ceria (110)/titanium nitride (001) interface; r2SCAN+rVV10 with HSE06 band edges; Schottky barrier to the conduction band: 0.66 eV
tetragonal TiAlN2 (001) [rock salt (100)]/hexagonal potassium arsenide (10-11) Schottky contact; r2SCAN+rVV10 with HSE06 band edges (remark: this method failed a lab check: a barrier's change between two metals on one substrate); Schottky barrier to the conduction band: -0.55 eV; Schottky barrier to the valence band: 1.28 eV
La3S4 contact on silicon (001); r2SCAN with HSE06 band edges (remark: this method failed its lab check); Schottky barrier to the conduction band: 0.32 eV; Schottky barrier to the valence band: 0.80 eV
monoclinic molybdenum ditelluride (001)/cubic gallium arsenide (110) Schottky contact; r2SCAN+rVV10 with HSE06 band edges (remark: this method failed a lab check: a barrier's change between two metals on one substrate); Schottky barrier to the conduction band: 0.85 eV; Schottky barrier to the valence band: 0.45 eV
hexagonal niobium nitride (10-10)/cubic ruthenium disulfide (100) Schottky contact; r2SCAN+rVV10 with HSE06 band edges (remark: this method failed a lab check: a barrier's change between two metals on one substrate); Schottky barrier to the conduction band: 0.52 eV; Schottky barrier to the valence band: 1.23 eV
amorphous BNbO4 gate dielectric on germanium; r2SCAN with hybrid band edges (remark: a learned potential made the glass; this method failed its lab check); ΔE_c (BNbO4 relative to Ge): 1.481 eV; ΔE_v (barrier for holes): 3.916 eV
orthorhombic titanium monosilicide (001)/trigonal zirconium diselenide (0001) Schottky contact; r2SCAN+rVV10 with HSE06 band edges (remark: this method failed a lab check: a barrier's change between two metals on one substrate); Schottky barrier to the conduction band: 0.16 eV; Schottky barrier to the valence band: 0.69 eV
PtGa2 contact on silicon (110); r2SCAN with HSE06 band edges (remark: this method failed its lab check); Schottky barrier to the conduction band: 0.66 eV; Schottky barrier to the valence band: 0.46 eV